We ran r²SCAN on a PdZn contact to c-BN (110) and found that its γ_int is 4.01 J/m^2.

When rhombohedral NaYS2 (10-14) on an orthorhombic PbZrO3 (100) substrate is calculated with r2SCAN+rVV10, the interface separation energy is 0.73 J/m^2, the shortest film–substrate distance is 2.15 Å and the interface dipole potential step ΔV is -0.16 eV.

When Ba0.5Ca0.5HfO3/Ca0.5Pb0.5HfO3 on Ba0.5Ca0.5HfO3(001) is calculated with a dielectric-dependent hybrid+SOC (remark: this method failed a lab check: barrier for electrons), the conduction-band edge of Ca0.5Pb0.5HfO3 above that of Ba0.5Ca0.5HfO3 is -0.234 eV.

We ran dielectric-dependent PBE0 on the a-Sc2O3–Ga2AsP interface (remark: a learned potential made the glass; this method failed its lab check) and found that its theoretical gate dielectric bandgap is 5.777 eV.

We ran r²SCAN on largely disordered Zr3Rh on a-Al2O3 (remark: a learned potential made the glass; this method failed its lab check) and found that its Φm,eff is 3.961 eV.

We ran r2SCAN+rVV10 with HSE06 band edges on the L12 ThRh3 (110)/half-Heusler LiZnN (110) interface (remark: this method failed a lab check: a barrier's change between two metals on one substrate) and found that its n-type SBH is 0.80 eV and its p-type SBH is 1.09 eV.

We ran HSE06+SOC on Si0.375Ge0.625/Ge on Ge(001) and found that its conduction-band edge of Ge above that of Si0.375Ge0.625 is 0.216 eV, its valence-band edge of Si0.375Ge0.625 above that of Ge is -0.220 eV, its theoretical energy gap of Si0.375Ge0.625 is 0.719 eV and its theoretical energy gap of Ge is 0.716 eV.

We ran r2SCAN+rVV10 on Ru(0001) on MoN(10−11) (δ-MoN structure) and found that its work of interfacial separation per unit area is 3.98 J/m^2, its min(W_sep, 2γ_metal) is 3.98 J/m^2, its contact angle is 77 ° and its separation between the metal and substrate slabs is 1.73 Å.

When hexagonal YB2 (11-20) on a rhombohedral BaTiO3 (11-20) substrate is calculated with r2SCAN+rVV10, the shortest film–substrate distance is 1.48 Å and the interface dipole potential step ΔV is -0.62 eV.

We ran r2SCAN+rVV10 with HSE06 band edges on PtTeS on WSe2 (remark: unreliable, as it has next to no gap) and found that its conduction-band edge of PtTeS above that of WSe2 is -1.544 eV.

We ran r2SCAN+rVV10 with HSE06 band edges on the ZrC (100)/ML MoS2 contact (remark: this method failed a lab check: a barrier's change between two contacts, against spectra) and found that its n-type SBH is 0.184 eV and its p-type SBH is 1.894 eV.

When a Cr3Si contact to Si (100), with Ge segregated at the interface is calculated with r2SCAN with HSE06 band edges (remark: this method failed its lab check), the n-type SBH is 0.55 eV and the p-type SBH is 0.57 eV.